ZnMgSe2 [P63mc] by DFT-HSE06 -> calculated widest gap near the Fermi level 2.632 eV, calculated gap between filled and empty levels 2.632 eV
ZrHf2S6 [C2/m], nanosheet, 2 ML by PBE+D3(BJ) -> calculated smallest direct gap 1.181 eV